Computed values

Within DFT-r2SCAN, CuMn3KAs3 in P4/nmm, No. 129 is found to have a volume of 20.6 Å³/atom.
Within DFT-r2SCAN, CeTiGe2 in P21/c (remark: the magnetic order is undecided) is found to have a largest atomic magnetic moment of 0.89 μB, a J_s of 0.00 T, an abs(P(E_F)) of 0.00 % and an energy of the lowest non-ferromagnetic order relative to the ferromagnetic state of -2 meV per magnetic atom.
Cu2Mn in P-3m1, No. 164 was studied in DFT-r2SCAN, where its formation energy per atom equals 0.04 eV/atom.
Within DFT-r2SCAN, stannite InZn2CuS4 in I-42m, No. 121 is found to have a volume of 20.4 Å³/atom.
NaMn3V4O12 in Im-3 was studied in r2SCAN+U, where its volume equals 9.9 Å³/atom.
Within r2SCAN+U, V8DyO12 in Imm2, No. 44 is found to have a formation energy per atom of -2.57 eV/atom.
AlZn3As3 in C222_1, No. 20 was studied in r2SCAN+rVV10, where its volume equals 20.5 Å³/atom.
Within DFT-r2SCAN, Mn2Co4SiAs in P21/m is found to have a formation energy per atom of -0.13 eV/atom.
Within r2SCAN+rVV10, Fe3CrAs3 in Cmcm, No. 63 (remark: the magnetic order is undecided) is found to have a magnetic moment of 1.57 μB per atom.
Ti3N in P4_2/mnm, No. 136 was studied in DFT-r2SCAN, where its bulk modulus K equals 166 GPa.
Within DFT-r2SCAN, HfY2CaSe6 in C2/m, No. 12 is found to have a formation energy per atom of -1.97 eV/atom.
CuCdSi3As5 in P1 was studied in r2SCAN+rVV10, where its volume equals 21.6 Å³/atom.